DFT results

ZnSiO3 (Cmme)
functional: HSE
ρ_calc: 3.35 g/cm^3
energy above the convex hull of competing phases: 32 meV atom⁻¹
experimental value: ZnSiO3 (ilmenite, R-3): density 5.253 g/cm³ (X-ray density, powder X-ray diffraction)

Ti8As2S9 (C2/m)
functional: r²SCAN
ρ_calc: 3.73 g/cm^3
energy above the convex hull of competing phases: 60 meV atom⁻¹
atomization energy per atom: 5.13 eV/atom
total DOS at the Fermi energy: 0.47 per eV per atom

ordered RbFeSn0.5Si2.5O8 (P1)
functional: r2SCAN+U
ρ_calc: 3.22 g/cm^3
energy above the convex hull of competing phases: 75 meV atom⁻¹

HgSn8Se8 (P213), spin-restricted
functional: r2SCAN+rVV10
ρ_calc: 5.98 g/cm^3
atomization energy per atom: 3.32 eV/atom

PtZr4C2Cl3 (C2/m)
functional: r²SCAN
ρ_calc: 6.31 g/cm^3
atomization energy per atom: 6.15 eV/atom
total DOS at the Fermi energy: 0.253 per eV per atom

LiNdTi2O6 (Pmc21)
functional: r²SCAN
ρ_calc: 5.07 g/cm^3
energy above the convex hull of competing phases: 13 meV atom⁻¹

vaterite-type GdBO3 (C2/c)
functional: r²SCAN
ρ_calc: 6.34 g/cm^3
energy above the convex hull of competing phases: -76 meV atom⁻¹
atomization energy per atom: 7.06 eV/atom

VS2 (R3)
functional: r2SCAN+rVV10
ρ_calc: 3.48 g/cm^3
energy above the convex hull of competing phases: 36 meV atom⁻¹
atomization energy per atom: 4.72 eV/atom
total DOS at the Fermi energy: 0.25 per eV per atom